Calculated properties

compound & space group & system & theory & remark & result \\
\hline
reaction Ti(CH3)2Cp2* → Ti(cyclo[CCHCHCHCH])(CH3)2(Cp)* + H* on Si-terminated C54-TiSi2(111) precovered with 5.5 I per nm² & - & cell cross-section 1.82 nm^2 & rev-vdW-DF2 & the surface itself rearranges; the layer rearranges into a higher form than its reference, and a lower one may exist & d(C–H) at the transition state for the bond being cleaved 1.62 angstrom; imaginary frequency of the transition state (magnitude, rigid slab) 971 cm⁻¹; net Bader charge of the adsorbate at the transition state -0.66 e; zero-point energy contribution to the forward activation barrier -0.20 eV \\
reaction (CH3)2NNH2* → N(CH3)2* + NH2* on Ru(0001) precovered with 1.3 hfac per nm² & - & 1.59 nm² cell, hfac: hexafluoroacetylacetonate & rev-vdW-DF2 & - & N···N distance in the TS, breaking bond 2.01 angstrom; imaginary frequency of the transition state (magnitude, rigid slab) 309 cm⁻¹; net Bader charge of the adsorbate at the transition state -0.01 e; zero-point energy contribution to the forward activation barrier -0.12 eV \\
Ti₂AlN & No. 194 & point defect Reᵢ & RPBE on r²SCAN geometries & not checked against measurements & dissolution energy of Re, referenced to bulk Re 2.69 eV \\
polar orthorhombic hafnia & No. 29 & F_{O}-Y_{Hf}, charge -1, spin 1/2, on the O site with 3 Hf at a mean 2.10 Å, about C1 symmetry, nucleus: Hf with 7 O at 2.06 to 2.22 Å, 3.38 Å from the atom with the most spin & DFT-HSE06 & hardly checked against measurements for such a metal; this charge is never the stable one; the electron may be partly the host's own; the orbital term is left out, and may be large; the isotropic part lacks core polarization & Hf-177 isotropic HFCC 30.4 MHz; axial part (A∥ − A_iso)/2 of the ¹⁷⁷Hf hyperfine tensor -0.93 MHz \\
wurtzite beryllium oxide & - & point defect Au_{Be} & r²SCAN with HSE06 band edges & this method missed its lab check on levels & E_ZPL (electron capture, initial charge 0) 5.95 eV; structural relaxation energy after a defect of charge 0 captures an electron 1.17 eV; average vibrational quantum for electron capture by a centre of charge 0 93 meV; lower limit of the Huang-Rhys parameter for electron capture at q = 0 12.6; classical barrier height E_b for radiationless electron capture at defect charge 0 4.88 eV; FWHM at room temperature of the luminescence from electron capture by a centre of charge 0 0.80 eV \\
indium gallium zinc oxide & No. 160 & point defect Sr_{Ga} & DD-RSH-CAM & - & magnitude of the Sr displacement from its lattice site for defect charge +1 0.33 angstrom \\
amorphous Ga-Zn oxide (Ga:Zn = 5:1) & - & O atom (neighbours Ga at 1.78 Å (which has 4 O), Zn at 1.95 Å (5 O), Zn at 1.97 Å (4 O); 3.54 Å from the defect) at an O vacancy (charge 0; the missing O was bonded to 3 Ga and 1 Zn; nearest metals Ga at 1.6 Å, Ga at 1.8 Å, Ga at 2.1 Å, Zn at 2.7 Å and Ga at 3.5 Å), 1 eV broadening, energy scale calibrated to ZnO's measured peak & LAK with a full core hole on r²SCAN geometries & not checked against measurements; a learned potential made the glass & cross section at the 1st of 3 maxima in the O K-edge NEXAFS spectrum 0.87 Mb; maximum cross-section σ_max of O K-edge absorption peak 2 of 3 0.80 Mb; absolute height of the 3rd of 3 oxygen K-edge absorption peaks 0.40 Mb \\
B on Zr's site in amorphous Ni50Zr50 & - & mean over sites & DFT-r2SCAN & not checked against measurements; a learned potential made the glass; only 1 site gave a value; sites were chosen for an easy hop of the host's atom & activation barrier for a jump into an adjacent vacant Zr site 0.91 eV \\
Ir(MeCp)(chd) adsorbed on Ir(100) & - & chd: 1,3-cyclohexadiene & r²SCAN+rVV10//rev-vdW-DF2 & the same calculation in rev-vdW-DF2 missed its lab check; an adsorbate's ring lies on the surface, and has nearly left its metal & surface binding energy of the adsorbate, E_b (negative if bound) -5.21 eV; formation energy, ΔE_form, using solid Ir, CH₄ gas and H₂ gas as references 9.98 eV \\
bare amorphous Al2O3 & - & surface Al atom (bonded to 4 O, and to F of the adsorbate; 1.1 Å below the adsorbate-free surface's top heavy atom) beside reacted WF6 (split into F5W (on Al and O) and F (on Al)), coverage 0.90 per nm² & r²SCAN+rVV10 & one small patch, and a learned potential made the glass; other products may be lower & distance from Al to its nearest bonded O neighbour 1.80 angstrom; longest Al–O bond length 1.89 angstrom; bond length between surface Al and adsorbate F 1.71 angstrom \\
a-Ga-Zn-O (cation ratio Ga:Zn = 1:2) & - & Zn atom (with a share of the trapped electrons; neighbours O at 1.99, 1.99 and 2.02 Å; nearest metal Zn at 2.43 Å; 1.76 Å from the defect) at an O vacancy holding one H (charge -1; as H on metal; the missing O was bonded to 4 Zn; nearest metals Zn at 1.8 Å, Zn at 1.8 Å, Zn at 2.0 Å, Zn at 2.2 Å and Ga at 3.1 Å) & LAK on r²SCAN geometries & such values missed their lab check; a learned potential made the glass; it may ionize in a larger cell; metals trap two of the electrons, and in HSE06 such forms are almost never as stable as charge +1 & nuclear quadrupole coupling constant C_Q of ⁶⁷Zn 12.4 MHz; quadrupole asymmetry parameter η 0.22 \\
H adatom on SiCl-precovered, Si-terminated NbSi₂(101̄2) (3.9 SiCl per nm²) & - & cell cross-section 1.53 nm^2 & optB88-vdW//rev-vdW-DF2 & the same calculation in rev-vdW-DF2 missed its lab check on clean surfaces & E_form (ref. H₂(g)) -0.07 eV; adsorption energy relative to that on the clean surface (positive = destabilized) 0.36 eV \\
amorphous Ga2O3 & - & Ga atom (with a share of the trapped electrons; neighbours O at 1.95, 1.97 and 1.98 Å; nearest metal Ga at 2.47 Å; 2.58 Å from the defect) at interstitial H (charge -1; as a hydroxyl; nearest metals Ga at 2.4 Å, Ga at 2.4 Å, Ga at 2.6 Å, Ga at 2.6 Å and Ga at 2.6 Å) & LAK on r²SCAN geometries & such values missed their lab check; a learned potential made the glass; metals trap two of the electrons; includes a lasting rearrangement of the glass & ⁷¹Ga quadrupole coupling constant (C_Q) -25.3 MHz; quadrupole asymmetry parameter η 0.41 \\
S out-diffusion at the stepped Rh(211) surface & - & 1.4 S atoms/nm², from the lowest-energy site at a depth of 2.15–4.3 Å to the lowest-energy site within 2.15 Å below the surface & RPBE on rescaled rev-vdW-DF2 geometries & not checked against measurements; metastable, as a structure with a displaced host atom lies lower; the saddle leads to a state with a displaced host atom; not the effective barrier, as the route passes a lower minimum that would trap the atom & transition-state energy relative to the initial state, excluding zero-point energy 0.35 eV \\
interstitial oxygen near the SiO₂/Si(110) heterointerface & - & interface 1, 1.7 Å deep in Si, 2 bonded Si neighbours when charged 0, 2 when charged -2 & DFT-HSE06 & one site in one model; one charge is only metastable; its rebonding leaves an atom further out short of a bond; the defect moves or rebonds away from this site; its depth differs with its charge; this method missed its lab check & thermodynamic transition level ε(0/-2) relative to the valence band maximum of amorphous SiO₂ 5.97 eV; separation between the amorphous SiO₂ conduction-band edge and the 0/-2 trap level, E_C − E_t 1.50 eV \\
amorphous In-Zn oxide (In:Zn = 1:2) & - & Zn atom (bonded to 5 O; to 4 O without the defect; 4.00 Å from the defect) at interstitial H (charge -1; as a hydroxyl; nearest metals Zn at 2.3 Å, Zn at 2.5 Å, In at 2.6 Å, In at 2.6 Å and In at 2.8 Å) & DFT-r2SCAN & such values missed their lab check; a learned potential made the glass; it may ionize in a larger cell; metals trap two of the electrons, and in HSE06 such forms are almost never as stable as charge +1; includes a lasting rearrangement of the glass & nuclear quadrupole coupling constant C_Q of ⁶⁷Zn -14.3 MHz; quadrupole asymmetry parameter η 0.58 \\
α-cristobalite SiO₂(101) with single silanols (one OH per surface Si) at 4.9 per nm² & - & reaction O-Hf(C5H5)2Me* + H2O → O-Hf(C5H5)2(OH)* + CH4 (co-reactant's ligand exchange; following O-H* + HfCp2Me2 → O-Hf(C5H5)2Me* + CH4; the grafted Hf is bonded to one O of the surface), periodic surface cell, 1.63 nm² & r²SCAN+rVV10 & - & ZPE shift of the initial-state adsorption energy (before reaction) 0.13 eV; zero-point correction to ΔE_rxn, from the separated reactants to the separated products 0.04 eV \\
reaction Mo((CH3)3CN)2(N(CH3)2)2* → Mo((CH3)3CN)2(CH3NCH2)(N(CH3)2)* + H* on Si-terminated Mo3Si(110) & - & - & harmonic transition-state theory on rev-vdW-DF2 & this method missed its lab check on barriers & decadic logarithm of the forward rate coefficient in s⁻¹ at 200 °C 4.3; decadic logarithm of the forward rate coefficient in s⁻¹ at 300 °C 5.8; decadic logarithm of the forward rate coefficient in s⁻¹ at 400 °C 6.9 \\
InSb (F-43m) with Sn on 3.12% of the In sites (4.5×10²⁰ cm⁻³) & - & periodic array of neutral dopants, at the undoped r2SCAN+rVV10 lattice, no spin-orbit coupling & TASK on r²SCAN geometries & the same calculation in HSE06 missed its lab check & Burstein–Moss shift of the undoped host at the same electron concentration in the rigid-band approximation 1.089 eV; optical mass m_opt of the unperturbed host bands filled to the same electron concentration 0.192 m_e; unscreened free-carrier plasma energy from rigid filling of the undoped host's conduction bands to the same electron concentration 1.80 eV \\
W substituting for Si at the coherent interface of C54 TiSi2(001) with O-terminated α-quartz SiO2(0001) & - & substituting for Si 1.3 Å from the interface plane, one solute atom per 0.59 nm², matched at 1:1 surface cells, rotated by 0.1°, SiO2 strained by -2.9% and -3.4%, with a the shortest axis and c the longest & DFT-r2SCAN & not checked against measurements; an idealized interface, with no sites tried inside the SiO2; may not be fully relaxed & segregation energy E_seg (zero: solute substituting in bulk TiSi₂, negative: bound) -1.33 eV \\
a-In–Ga–Zn–O with cation ratio In:Ga:Zn = 1:2:1 & - & Zn atom (bonded to 4 O; 2.41 Å from the defect) at interstitial H (charge -1; as H on metal; nearest metals Zn at 1.7 Å, Ga at 1.9 Å, Zn at 2.4 Å, Ga at 2.5 Å and In at 3.4 Å) & HSE06 on r²SCAN geometries & such values missed their lab check; a learned potential made the glass; usually not the lowest form at this charge & nuclear quadrupole coupling constant C_Q of ⁶⁷Zn -17.2 MHz \\
HfSiO4 & I41/amd & N on O's site next to Si on Hf's site, charge 0, Cs symmetry, local vibrational mode: the 2nd highest of 3, mostly of atoms other than the defect's Si and N, in a phonon gap & DFT-r2SCAN & may depend on the cell's size and k-points & fraction of the mode's kinetic energy on one O atom 2.01 Å from the defect Si atom 0.29; kinetic energy fraction of the mode localized on a Si atom near the defect 0.21; kinetic energy distribution (KED) fraction for the more strongly contributing of 2 O atoms located 1.81 Å from the defect Si 0.09; KE(O)/KE(mode) for O at 1.81 Å from defect Si (lower ratio of 2 such atoms) 0.09; KE(defect N)/KE(mode) 0.03; fraction of the mode's kinetic energy on one O atom 1.86 Å from the defect Si atom 0.02 \\
antipolar orthorhombic (Pbca) HfO2 with La on 6.25% of the cation sites and V on 6.25% of the cation sites & - & stress-free, one quasi-random Hf28La2V2O64 cell & HSE06 on r²SCAN+rVV10 geometries & not checked against measurements & total energy difference with respect to the polar Pca2_1 polymorph 21.4 meV per formula unit \\
a-In-Zn-O (cation ratio In:Zn = 1:1) & - & Zn atom (bonded to 4 O; 3.29 Å from the defect) (the higher in coupling of 2 such) at an O vacancy with one H 2.0 Å away (charge -1; as H on metal; the missing O was bonded to 1 In and 3 Zn; the metals nearest to the vacant site are In at 1.6 Å, Zn at 1.9 Å, Zn at 2.1 Å, Zn at 2.6 Å and Zn at 3.3 Å) & DFT-r2SCAN & such values missed their lab check; a learned potential made the glass; it may ionize in a larger cell; metals trap two of the electrons, and in HSE06 such forms are almost never as stable as charge +1 & nuclear quadrupole coupling constant C_Q of ⁶⁷Zn 34.1 MHz; quadrupole asymmetry parameter η 0.69 \\
gaseous InCl2(hfac) & - & name: dichloro(hexafluoroacetylacetonato)indium & ωB97X-D3(BJ) & - & ZPVE 1.911 eV \\
aluminum nitride & - & Be_{Al}-Si_{Al}, charge-state-specific ground-state geometry & DFT-r2SCAN & not checked against measurements & ΔV_rel (q = +1, E_F = E_V) -5.0 Å3; relaxation volume ΔV_rel of the +1 charge state, Fermi energy at the conduction band edge 1.8 Å3; dE_f/dε_∥ ((001) biaxial strain, tension positive, charge state +1, E_F = E_VBM) 235 meV/%; strain sensitivity of the charged-state formation energy at the VBM, q = +1, uniaxial tensile stress along [100], signed per unit tensile strain 84 meV/% \\
Ga_Si point defect close to the interface of amorphous SiO₂ on amorphous InGaZnO₄ & - & a-SiO₂ side, 0.1 Å from interface 1, site with 4 O nearest neighbors & TASK & one site in one model; shallow levels aren't counted & stable charge state q at E_F = E_V (amorphous InGaZnO₄) 0.00 e; most stable charge state when E_F lies at the CBM of a-InGaZnO₄ -1 e \\
LaF₃ (0001) surface & - & reaction La(dmae)* + F* + Hdmae(g) → La(dmae)2* + HF(g) (dmae = 2-dimethylaminoethoxide) at a top La atom (originally bonded to 9 F), 1.33 nm^2 surface supercell & ωB97M-V//r²SCAN+rVV10 & not checked against measurements; a state may be metastable; crowded by its periodic images & energy change on ligand uptake -0.12 eV \\
atomic Cl adsorbed on Ni-terminated δ-Ni₂Si(100) (axes b < a < c) precovered with 3.8 SiCl per nm² & - & cell cross-section 1.05 nm^2 & rev-vdW-DF2 & this method missed its lab check on clean surfaces & surface binding energy of the adsorbate, E_b (negative if bound) -3.38 eV; adsorption energy relative to that on the clean surface (positive = destabilized) 0.19 eV \\
a-In-Ga-O (cation ratio In:Ga = 1:1) & - & hydroxyl's O at an O vacancy holding two H (charge +2) & HSE06 ΔSCF on r²SCAN geometries & a learned potential made the glass; without the cell's charged background, about 0.2 eV higher per unit of positive charge; some sites aren't minima in HSE06 & O 1s BE shift vs. the defect-free film's O mean (average of 8 sites) 1.49 eV; O 1s BE shift vs. the defect-free film's O mean (lowest of 8 sites) 1.16 eV; O 1s chemical shift with respect to the average O 1s binding energy in the defect-free film, highest of 8 sites 1.68 eV \\
PtOCp adsorbed on Pt(111) & - & - & rev-vdW-DF2 & an adsorbate's ring lies on the surface, and has nearly left its metal & net atoms-in-molecules (AIM) charge of the adsorbate -0.25 e; adsorption-induced work function shift Δφ for a surface area of 1.29 nm² per adsorbate -0.96 eV; highest harmonic vibrational frequency of the adsorbate 3097 cm⁻¹ \\
Sr and Ge co-doped wurtzite GaN (8.33% and 8.33% of cation sites, respectively) & - & 0 GPa, one Ga₄₀Sr₄Ge₄N₄₈ quasirandom supercell, lowest of the unconstrained ferroelectric switching paths found, 48 formula units & r²SCAN+rVV10 & - & volume per cation site (TS) 24.33 Å3; c/a (TS) 1.642; theoretical band gap (at the transition state) 1.45 eV \\